First-principles data

## a single Ga adatom on graphene
r2SCAN+rVV10 results
shortest interatomic distance to C at the top of the lowest hopping barrier: 2.36 Å
height above the topmost atom of the clean surface at the saddle point of the lowest-barrier hop: 2.23 Å
q_Bader(TS), lowest-barrier hop: 0.62 e
adatom local spin magnetic moment, magnitude, by Hirshfeld analysis at the saddle of the minimum-barrier hop: 0.00 μB